r2SCAN ΔSCF on HSE06 geometries predicts that a Si atom (bonded to 3 O at 1.64 Å and 1 Si at 2.50 Å; 1.3 Å from the defect's centre; 1.9 Å into the amorphous SiO2 from the interface) at an O vacancy (charge 0; 2.9 Å into the amorphous SiO2 from the interface) in a stack of bilayer of a-Al₂O₃ on top of a-SiO₂ (remark: atoms' shifts narrowly missed their lab check; one small model of the interface; the frozen core made Si's shifts 12% too large in test molecules) has a Si 2p binding energy shift relative to the average inside the defect-free amorphous SiO₂ of -1.10 eV.
HSE06 ΔSCF predicts that a Si atom (bonded to 4 O at 1.59 to 1.67 Å; 2.3 Å from the defect's centre; 0.9 Å into the amorphous SiO2 from the interface) at interstitial H (charge +1; 1.7 Å into the amorphous SiO2 from the interface) in a stack of m-HfO₂(001) on a-SiO₂ (remark: atoms' shifts narrowly missed their lab check; one small model of the interface; the frozen core made Si's shifts 12% too large in test molecules) has a Si 2p binding energy shift relative to the average inside the defect-free amorphous SiO₂ of 0.35 eV.